trigonal InSbSe3 [P3m1, trigonal], two-dimensional (2D) nanosheet, 3 layers by r2SCAN+D3(BJ) (remark: doubtful) -> electron affinity χ 4.3 eV
monoclinic Ga6P2As3Sb [Cm, monoclinic], (0 1 0)-oriented surface, 6.0 Å film by PBEsol -> electron affinity χ 4.6 eV
BaCdAsF [P4/nmm], (100) surface, 6.6 Å film by PBEsol -> electron affinity χ 3.0 eV
1T-Li2NiO2, (0001)-oriented surface, 14.8 Å film by WC -> electron affinity χ 1.0 eV
AgSbS2 [Pnma], (100) surface, 6.2 Å film by HSE06 -> electron affinity χ 5.1 eV
cubic Rb2AgRhCl6 [Fm-3m, cubic], (1 1 0)-oriented surface, 7.0 Å film by r²SCAN -> electron affinity χ 5.2 eV
ZrTi3Se8, neutral Zr-on-Ti antisite in a sheet, 36-atom cell by HSE06 -> electron affinity χ 5.2 eV
Ta2Se3 [P21/m], (110) surface, 5.9 Å film by HSE06 (remark: doubtful: this k-mesh is coarse for a metal) -> electron affinity χ 4.2 eV
Pt3S2TeSe3, sheet by HSE06 (remark: doubtful) -> electron affinity χ 4.4 eV
orthorhombic KLiO [Cmce, orthorhombic], (0 0 1)-oriented surface, 6.4 Å film by WC -> electron affinity χ 1.3 eV
ZnSe [R3m], (11-20) surface, 4.0 Å film by PBEsol -> electron affinity χ 3.3 eV [lab value: ZnSe (cubic, F-43m): electron affinity 4.09 eV]
orthorhombic B2NP [Pmn21, orthorhombic], (1 0 0)-oriented surface, 7.2 Å film by r2SCAN+D3(BJ)-ATM -> electron affinity χ 3.9 eV